Computed values

rev-vdW-DF2 run on MoO₂Br₂* → MoOBr₂* + O* step on Si-terminated Mo₃Si(110) at a CH₃ precoverage of 7.4 nm⁻², surface cell area 1.35 nm² (remark: this method missed its lab check on clean surfaces' barriers; the layer has a lower arrangement that the search missed; the layer rearranges into a higher form than its reference, and a lower one may exist) finished: energy of the transition state relative to the gas-phase reactant = -0.55 eV, energy of the transition state less that on the clean surface, both relative to the gas = 2.06 eV
r2SCAN meta-GGA run on Nb₂N (P3̄1m), manganese diffusing by the vacancy mechanism, occupying the Nb lattice site, associated with a missing Nb atom (remark: this method missed its lab check) finished: activation energy of diffusion at a fixed vacancy concentration = 2.84 eV
binary-encounter-Bethe (BEB) theory on G0W0 levels//ωB97X-D3(BJ) run on gaseous SnF(OH), name: fluoro(hydroxo)tin (remark: this method missed its lab check) finished: peak total electron-impact ionization cross section = 6.94 Å²
HSE06 hybrid DFT run on argutite (GeO₂), defect pair of a substitutional arsenic impurity at the germanium site and a vacancy on the oxygen sublattice (As_{Ge}–V_{O}), charge 0, spin 1/2, about Cs symmetry, nucleus: O with 3 Ge at 1.86 to 1.96 Å, 1.96 Å from the atom with the most spin, mean of 2 alike (remark: this charge is never the stable one) finished: net p spin on the atom (in its PAW sphere) = 0.041 electrons
r2SCAN meta-GGA run on amorphous In-Ga oxide (In:Ga = 1:2), O atom (bonded to 3 Ga at 1.87 to 1.92 Å), defect-free, quenched sample 4 (remark: such values missed their lab check; a learned potential made the glass) finished: quadrupole coupling C_Q of ¹⁷O = 5.42 MHz, field-gradient asymmetry η = 0.36
rev-vdW-DF2 on r2SCAN+rVV10 geometries run on single Cd atom on free-standing monolayer 1H-MoSe₂ with one Se of the top layer substituted by O (remark: the same calculation in r2SCAN+rVV10 missed its lab check) finished: binding energy (at its deepest site, against the free atom, positive if bound) = 0.35 eV, energy relative to the free atom (at the transition state for passing through) = 4.91 eV, energy relative to an adatom on the pristine sheet (at its deepest site) = -0.18 eV, energy relative to an adatom on the pristine sheet (at the transition state for passing through) = 5.08 eV
harmonic transition-state theory on r2SCAN+rVV10//rev-vdW-DF2 run on elementary step CH₂CHCH(CH₂)O* + * → CH₂CHCHCH₂* + O* on Ir(100) (remark: the same calculation in rev-vdW-DF2 missed its lab check on barriers) finished: log10 of the forward rate constant in s⁻¹ (200 °C) = 6.4, log10 of the forward rate constant in s⁻¹ (300 °C) = 7.7, log10 of the forward rate constant in s⁻¹ (400 °C) = 8.6, log10 of the backward rate constant in s⁻¹ (300 °C, per site at unit coverages) = 1.2
optB88-vdW//rev-vdW-DF2 run on CH3CH2CCHCCHCH adsorbed on Co/Si-terminated CoSi2(110) (remark: the same calculation in rev-vdW-DF2 missed its lab check) finished: formation energy (against CH4(g) and H2(g)) = 5.58 eV
a mean-field microkinetic model on rev-vdW-DF2 (worse than guessing on published processes) run on thermal ALD of NiAl on Al-terminated NiAl(100) from Ni(iPr-dad)2, then Al(CH3CH(CH2)CH3)3, doses: 10 Pa for 2 s then 100 Pa for 10 s, with 5 s purges, iPr-dad: 1,4-diisopropyl-1,4-diazabutadiene (remark: this model missed its lab check; the model has no sink for the precursor's carbon, so any that stays limits growth; the cycles deposit an excess of the co-reactant's metal, with solid C favoured; the co-reactant alone keeps depositing its own metal) finished: net Al growth per cycle (200 °C) = 13 atoms/nm², net Ni growth per cycle (200 °C) = 0.00 atoms/nm²
LC-ωPBE-D3(BJ)/SMD//B3LYP-D4 run on the aqueous cleavage of the Si-N bond of Si(NH2)F2-NHSiH3 (a cluster model of silicon nitride) by water (helped by NH3), 3 further explicit waters, etchant at 1 mol/L, associative path (remark: this method missed its lab check; the change with temperature is unreliable; ωB97M-V's Si-N barriers are far below those from measured etch rates) finished: log10 of the Eyring rate per bond in s⁻¹ (80 °C, 1 mol/L of etchant) = 5.0
harmonic transition-state theory on optB88-vdW//rev-vdW-DF2 run on splitting of surface-bound SiClCH₂CHCH₂ into surface-bound SiCH₂CHCH₂ and one chlorine adatom on the nickel/silicon-terminated (010) face of NiSi (b the shortest axis, c the longest) (remark: the same calculation in rev-vdW-DF2 missed its lab check on barriers) finished: log10 of the forward rate constant in s⁻¹ (200 °C) = 8.8, log10 of the forward rate constant in s⁻¹ (300 °C) = 9.5, log10 of the forward rate constant in s⁻¹ (400 °C) = 9.9, log10 of the backward rate constant in s⁻¹ (300 °C, per site at unit coverages) = 10.2
rev-vdW-DF2 run on CHOH adsorbed on (211)-oriented rhodium after prior adsorption of 1.7 C₅H₅ groups per nm², surface cell area 1.78 nm² (remark: the search may have missed a lower arrangement of the layer) finished: net Bader charge on the adsorbate = -0.14 e, work function change on adsorption = 0.05 eV, highest harmonic wavenumber of the adsorbate = 3173 cm-1
HSE06 band edges on the r2SCAN+rVV10 line-up run on a shorted capacitor of polar (Pca21) Hf0.5Zr0.5O2 (111) between Pt(111) electrodes, 6 cation planes thick, ordered alloy, fcc Pt strained to fit the film, abrupt single-domain model, polarization counted from cubic fluorite, with Al in place of all the outermost cations and 1/2 O removed for each outermost cation at its top interface, polarized away from the top interface (remark: this method missed its lab check; an electrode reconstructed) finished: electron barrier (interface that the polarization points away from) = 2.83 eV, electron barrier (interface that the polarization points toward) = 2.75 eV, hole barrier (interface that the polarization points away from) = 2.87 eV, hole barrier (interface that the polarization points toward) = 2.95 eV
r2SCAN + T-matrix and Boltzmann transport run on C (Fd3̄m), interstitial argon (Arᵢ), charge q = 0, n_def = 1×10²⁰ cm⁻³ (remark: this method missed its lab check) finished: lattice thermal conductivity at 200 K = 1160 W/(m K), lattice thermal conductivity at 400 K = 464 W/(m K), lattice thermal conductivity at 600 K = 382 W/(m K)
DFT (PBEsol) run on cluster of 5 antimony atoms on a (0001)-oriented 4H-SiC substrate passivated with one H per uppermost Si atom, without surface reaction (remark: the same calculation in r2SCAN+rVV10 missed its lab check) finished: energy of the heaped or upright form less the flat-lying form = -1.08 eV
ωB97M-V/SMD//B3LYP-D4 run on the aqueous oxidation of the Si-Si bond of SiH3-SiH3 (a cluster model of silicon) by H2O2, 6 further explicit waters, etchant at 1 mol/L, multistep oxidation (remark: this method missed its lab check; the change with temperature is unreliable) finished: Gibbs energy barrier at 80 °C (largest rise from the reactants or any minimum reached first) = 138.7 kJ/mol, log10 of the Eyring rate per bond in s⁻¹ (80 °C, 1 mol/L of etchant) = -7.6
HSE06 hybrid DFT run on monoclinic HfO₂, defect pair of a substitutional carbon impurity at the oxygen site and a substitutional niobium impurity at the hafnium site (C_{O}–Nb_{Hf}), charge 0, spin 1/2, on the O site with 4 Hf at a mean 2.20 Å, about C1 symmetry, nucleus: C with 1 Nb at 2.00 Å and 3 Hf at 2.26 to 2.37 Å, part of the defect and with the most spin (remark: this charge is never the stable one) finished: principal ¹³C hyperfine value (smallest in size) = -23.4 MHz, principal ¹³C hyperfine value (middle in size) = -27.0 MHz, principal ¹³C hyperfine value (largest in size) = 146 MHz, core-polarization part of the isotropic ¹³C hyperfine coupling = -68.8 MHz
rev-vdW-DF2//r2SCAN+rVV10 run on (001)-oriented GaAs with a clean c(4×4)α surface, reaction Si2H6(g) → SiH3* + SiH3* (dissociative adsorption; SiH3 goes to the Ga atom and SiH3 to the As atom) at the two atoms of one dimer (bare Ga and bare As), at the center dimer of a dimer block, 1.28 nm² supercell (remark: not checked against measurements) finished: adsorption energy before reaction (negative if bound) = -0.44 eV, reaction energy (from the separated reactants to the product) = -0.74 eV
HSE06 hybrid DFT run on a C vacancy with 2 N in place of 2 Si beside it near the interface of SiO2 on the polar faces of 4H-SiC, 3.8 Å into the 4H-SiC from interface 1, the Si face, (0001), of 4H-SiC against SiO2 (remark: one site in one model) finished: net spin moment (charge state +1) = 1 μB, largest Hirshfeld spin of one atom, on Si (charge state +1) = 0.34 μB
rev-vdW-DF2 run on hydroxylated α-Al2O3(1-102), with 4.1 terminal OH and 4.1 bridging OH per nm², band of the bend of OH bonded to three Al (the 2nd highest in wavenumber of 4 such; one mode per cell) at the reacting site after the step O-H* + SiMe3(NMe2) → O-SiMe3* + HNMe2, 1.2 nm² cell (remark: not checked against measurements; the product may have lower forms) finished: infrared intensity (per cell, field normal to the surface) = 0.1 km/mol
r2SCAN meta-GGA run on alpha-GaN, defect pair of a substitutional boron impurity at the gallium site and a substitutional oxygen impurity at the nitrogen site (B_{Ga}–O_{N}), charge +1, Cs symmetry, local vibrational mode: the 5th highest of 10, mostly of atoms other than the defect's B and O, in a phonon gap (remark: its lab check passed, but had no case like this) finished: isotope shift of the harmonic wavenumber (¹⁸O in place of ¹⁶O at the defect's O) = -2.5 cm-1
r2SCAN meta-GGA run on HfSiO4 (I41/amd), Cl migration by the vacancy mechanism, path: the lowest for long-range travel, on O's site, paired with a vacancy of O, charge +1 (remark: not checked against measurements) finished: migration barrier at a hydrostatic volume change of -1.5% = 4.194 eV, migration barrier at a hydrostatic volume change of +1.5% = 4.189 eV, migration barrier at -2% biaxial strain in the (001) plane = 4.213 eV, migration barrier at +2% biaxial strain in the (001) plane = 4.026 eV, migration barrier at -1% strain under uniaxial stress along [100] in the most favourable orientation = 4.204 eV, migration barrier at +1% strain under uniaxial stress along [100] in the most favourable orientation = 4.158 eV
PBEsol + Landauer transport run on ruthenium impurity at a Σ13 (510)/[001] symmetric tilt grain boundary in face-centered cubic copper, sitting substitutionally on Cu positions, solute excess counted as 3.07 solute atoms per nm² (remark: the same calculation in r2SCAN missed its lab check on pure metals' clean boundaries; what a magnetic solute adds depends strongly on the functional; the functionals differ on the solute's moment; may not be converged; its magnetic state is unsure) finished: specific resistance of one spin channel alone (spin up) = 0.874 fΩ m², specific resistance of one spin channel alone (spin down) = 0.873 fΩ m²
LAK on r2SCAN geometries run on Ga-Zn-O in the amorphous phase (Ga:Zn at. ratio 1:2), Ga atom (bonded to 4 O; 2.45 Å from the defect) at interstitial H (charge +1; as a hydroxyl; nearest metals Ga at 2.2 Å, Ga at 2.4 Å, Zn at 2.5 Å, Zn at 2.7 Å and Zn at 2.9 Å) (remark: such values missed their lab check; a learned potential made the glass) finished: quadrupole coupling C_Q of ⁷¹Ga = 18.3 MHz
r2SCAN-D4/SMD//B3LYP-D4 run on rupture of the silicon–oxygen bond of the low-k organosilicate model compound Si(CH₃)(OH)₂-OSiH₃ by the OH⁻ anion in an aqueous medium, etchant at 1 mol/L, no additional explicit waters, associative path (remark: this method missed its lab check; the change with temperature is unreliable; with so few waters the barrier may be far off) finished: log10 of the Eyring rate per bond in s⁻¹ (80 °C, 1 mol/L of etchant) = 3.8
r2SCAN+rVV10 run on Si(100)-(2×1):H with one H bonded to each Si of every dimer, band of the N-C stretch of CH2 bonded to C and N (mixed with the N-C stretch of CH3 bonded to N; the higher in wavenumber of 2 such; 3 modes per cell) at the reacting site after the step Si-H* + Hf(NEtMe)4 → Si-Hf(NEtMe)3* + HNEtMe, cell area 1.2 nm² (remark: not checked against measurements; the product may have lower forms) finished: infrared intensity (per cell, field normal to the surface) = 21 km/mol
optB86b-vdW run on bilayer of GaSe-type GaInS2 (S-In-Ga-S from the bottom) on SnS2 sliding from AbC AbbA to AbC BccB stacking, registry given bottom first, anions in caps, strained to a shared lattice constant a (remark: not checked against measurements; this method probably binds layers somewhat too strongly) finished: interlayer binding energy (in AbC AbbA stacking) = 19.49 meV/Å², sliding barrier (out of AbC AbbA stacking) = 16.70 meV per unit cell, sliding barrier per area (out of AbC AbbA stacking) = 1.411 meV/Å², sliding barrier (out of AbC BccB stacking) = 15.48 meV per unit cell
r2SCAN meta-GGA run on rutile (TiO₂), defect pair of a substitutional gallium impurity at the titanium site and interstitial hydrogen (Ga_{Ti}–Hᵢ), charge 0, C1 symmetry, local vibrational mode: the highest of 2, mainly a stretch of O-H (remark: the perfect host has unstable modes in r2SCAN) finished: harmonic wavenumber = 3538 cm-1, harmonic wavenumber (D in place of the defect's H) = 2574 cm-1, harmonic wavenumber (¹⁸O in place of ¹⁶O at an O 0.98 Å from the defect's H) = 3527 cm-1
LAK ΔSCF on r2SCAN geometries run on In-Zn-O in the amorphous phase (In:Zn at. ratio 1:1), Zn atom (neighbours O at 1.89, 2.00, 2.00 and 2.03 Å; nearest metal In at 3.01 Å; 2.49 Å from the defect) at interstitial H (charge +1; as a hydroxyl; nearest metals Zn at 2.5 Å, Zn at 2.5 Å, In at 2.7 Å, In at 3.0 Å and In at 3.0 Å) (remark: not checked against measurements; a learned potential made the glass; without the cell's charged background, about 0.2 eV higher per unit of positive charge) finished: core-level Zn 2p binding-energy shift (relative to its element's mean in the defect-free film) = 0.14 eV
r2SCAN+rVV10 run on α-cristobalite SiO₂(101) surface with 4.9 single silanol groups per nm², band of the bend of OH bonded to Si (mixed with the Si-O stretch of OH bonded to Si; the lower in wavenumber of 2 such; one mode per cell) at the reacting site after the step O-H* + SiMe3(OEt) → O-SiMe2(OEt)* + CH4, cell area 1.6 nm² (remark: not checked against measurements; the product may have lower forms) finished: infrared intensity (per cell, field normal to the surface) = 78 km/mol
LAK on r2SCAN geometries run on Ga-Zn-O in the amorphous phase (Ga:Zn at. ratio 1:1), Ga atom (bonded to 4 O; 3.22 Å from the defect) at an O vacancy holding one H (charge -1; as H on metal; the missing O was bonded to 1 Ga and 3 Zn; nearest metals Zn at 1.7 Å, Zn at 1.9 Å, Ga at 2.2 Å, Zn at 2.6 Å and Ga at 3.2 Å) (remark: such values missed their lab check; a learned potential made the glass; metals trap two of the electrons) finished: quadrupole coupling C_Q of ⁷¹Ga = 15.5 MHz
PBE0-D3(BJ)//ωB97X-D3(BJ) run on vapor-phase conversion of IrCl(CO)₂ and N₂O to IrOCl(CO)₂ and N₂ via oxygen transfer (remark: the same calculation in ωB97M-V missed its lab check on transition metals' reaction enthalpies; a ground state's spin is unsure; strong spin-orbit coupling is left out) finished: reaction enthalpy at 298 K = -38.0 kJ/mol